Computed values

1. AgAu9Mg2 (P4/mmm), neutral Ag interstitial, 48-atom cell, from the pure elements: DFT-LDA (remark: doubtful: it includes the strain energy of another functional's geometry) formation energy 2.59 eV
2. CuBaAs (P6_3/mmc), neutral antisite As on the Cu sublattice, 24-atom cell, from the pure elements: r²SCAN formation energy 0.01 eV
3. Ga2InP3 (Pmn2_1), neutral antisite In on the Ga sublattice (site 2 of 2), 24-atom cell, from the pure elements: LAK (remark: doubtful: it includes the strain energy of another functional's geometry) formation energy 0.57 eV
4. Ru2Ba3LiO9 (P-3m1), neutral Ba-site vacancy (site 1 of 2), 30-atom cell, from the pure elements: r²SCAN formation energy 7.99 eV
5. Hf2PbCaO6 (Imm2), neutral O-site vacancy (site 1 of 3), 40-atom cell, from the pure elements: HSE formation energy 6.04 eV
6. SnAl2O4 (Ama2), neutral O vacancy (site 1 of 3), 42-atom cell, from the pure elements: SevenNet-l3i5 (machine-learned potential) formation energy 5.85 eV
7. Mo3NbAs6 (Cm), neutral B in an interstitial position, 30-atom cell, from the pure elements: r2SCAN+SOC (remark: doubtful: it includes the strain energy of another functional's geometry) formation energy 0.54 eV
8. GaInZnSe3Te (P1), neutral Zn interstitial, 35-atom cell, from the pure elements: r2SCAN+rVV10 formation energy 2.00 eV
9. Al5RhW2 (P4/mmm), neutral Al-site vacancy (next to 8 Al and 4 W), 32-atom cell, from the pure elements: MS-PBEl (remark: doubtful: it includes the strain energy of another functional's geometry) formation energy 1.92 eV
10. Ir4LaB4 (P4_2/n), neutral H in an interstitial position, 36-atom cell, from the pure elements: MS1 (remark: doubtful: it includes the strain energy of another functional's geometry) formation energy 0.78 eV
11. HfNi4Al3 (R-3m), neutral Ni vacancy (next to 5 Al, 3 Hf and 6 Ni), 32-atom cell, from the pure elements: GGA-PBEsol formation energy 1.05 eV
12. Cu3Au4Ni (Pmmm), neutral Ni-site vacancy, 32-atom cell, from the pure elements: GGA-PBEsol formation energy 0.33 eV